First-principles data

crystal	functional	remark	rate per path of the adatom exchange mechanism with a surface-layer atom at 25 °C [s⁻¹]	rate per path of the adatom exchange mechanism with a surface-layer atom at 100 °C [s⁻¹]	rate per path of the adatom exchange mechanism with a surface-layer atom at 250 °C [s⁻¹]	rate per path of the adatom exchange mechanism with a surface-layer atom at 400 °C [s⁻¹]
single Ru adatom on the Mo(110) surface whose outermost layer is one-quarter Sb	transition-state theory on r2SCAN+rVV10	not checked against measurements; the adatom is partly embedded, or the surface buckles under it; the added element's arrangement is assumed; the prefactor is assumed, and may be tenfold off	5e+07	4.2e+08	4.7e+09	1.8e+10
single Cu adatom on a coherently strained Ag bilayer on a substrate of W(110)	transition-state theory on RPBE with r2SCAN+rVV10's prefactor	not checked against measurements; the added element's arrangement is assumed; the prefactor is assumed, and may be tenfold off	60000	2.1e+06	1.2e+08	1.2e+09
a single Cu adatom on Ta(110) with Pb in a quarter of its top layer	transition-state theory on PBEsol with r2SCAN+rVV10's prefactor	not checked against measurements; the added element's arrangement is assumed; the prefactor is assumed, and may be tenfold off	0.014	11	20000	1.3e+06
single Mo adatom on the Cu(100) surface whose outermost layer is one-quarter Ga	transition-state theory on PBEsol with r2SCAN+rVV10's prefactor	not checked against measurements; the adatom is metastable, as it's lower once it enters or rearranges the surface; the added element's arrangement is assumed; the prefactor is assumed, and may be tenfold off	28000	1.1e+06	7.4e+07	7.6e+08
single Cu adatom on the Ru(0001) surface whose outermost layer is one-quarter Bi	transition-state theory on PBEsol	not checked against measurements; the clean slab's structure differs between functionals; the added element's arrangement is assumed; the prefactor is assumed, and may be tenfold off	0.077	44	63000	3.5e+06